rhombohedral Cs₃PS₃ [R3m] (uniaxial [11̄00] strain of +1.5%) was studied in DD-RSH-CAM, where its computed energy band gap equals 4.3 eV.

Within HSE06, K2NiF4-type Ca₂SiO₄ [I4/mmm] (+1.5% shear, axes [001] and [100]) is found to have a computed smallest direct gap of 6.951 eV, an E(ε) − E(0) of 0.829 meV/atom and a shearing stress of 1.676 GPa.